DFT results

cubic rhodium (Rh) (Fm-3m), surface step with line direction [011] on the (100) plane, not reconstructed, height of one monolayer / PBEsol (remark: the same calculation in r2SCAN+rVV10 missed its lab check) / isolated-ledge energy per unit length extrapolated from vicinal surfaces with 4.0–14.7 Å wide terraces: 83.0 meV/Å
Mo (Im-3m), step along [01-1] (that of faces tilted towards (111)) on the (211) surface, unreconstructed, one layer high / r2SCAN+rVV10 on rescaled PBEsol geometries (remark: this method missed its lab check; not converged with the slab's thickness or the k-mesh; depends on the convention for the terraces' area, here their perpendicular projection) / isolated-ledge energy per unit length extrapolated from vicinal surfaces with 6.3–14.4 Å wide terraces: 84.7 meV/Å
cubic copper (Cu) (Fm-3m), surface step with line direction [1-10] on the (110) plane, not reconstructed, height of one monolayer / RPBE on rescaled PBEsol geometries (remark: the same calculation in r2SCAN+rVV10 missed its lab check; not converged with the slab's thickness or the k-mesh) / isolated-ledge energy per unit length extrapolated from vicinal surfaces with 5.4–16.1 Å wide terraces: -2.1 meV/Å
hexagonal ruthenium (Ru) (P6_3/mmc), open [1-100] step on the (0001) surface, not reconstructed, height of one monolayer / RPBE on rescaled PBEsol geometries (remark: the same calculation in r2SCAN+rVV10 missed its lab check) / isolated-ledge energy per unit length extrapolated from vicinal surfaces with 4.0–9.4 Å wide terraces: 211.0 meV/Å
cubic aluminum (Al) (Fm-3m), open [11-2] step on the (111) surface, not reconstructed, height of one monolayer / r2SCAN+rVV10 on rescaled PBEsol geometries (remark: this method missed its lab check) / isolated-ledge energy per unit length extrapolated from vicinal surfaces with 5.7–14.2 Å wide terraces: 103.1 meV/Å